First-principles data

Task: estimate the r²SCAN result for intermetallic KPt63 (No. 225).
Answer: calculated band gap 0.00 eV

Task: estimate the HSE result for Cs2Mg25H52 (C2/m).
Answer: calculated band gap 3.91 eV

Task: estimate the r²SCAN result for intermetallic Ta8CuAu3 (No. 123).
Answer: calculated band gap 0.00 eV

Q: What does rev-vdW-DF2 give for the tin antimonide SnSb2 (No. 166)?
A: The calculated band gap is 0.00 eV.